DFT results

C_2O≡Si• center near the SiO2/3C-SiC(001) interface, 0.7 Å into the 3C-SiC from interface 1, total charge 0, reaction: Si• + H2 → Si-H + H | r2SCAN (remark: one path at one site in one model; the same calculation in HSE06 missed its lab check) | energy of the reaction-path starting point relative to the neutral dangling bond and H2 at infinite separation 0.25 eV | apparent reaction barrier measured from the isolated neutral dangling bond and gaseous H2 0.94 eV | ΔE of reaction, isolated reactants to isolated products 0.89 eV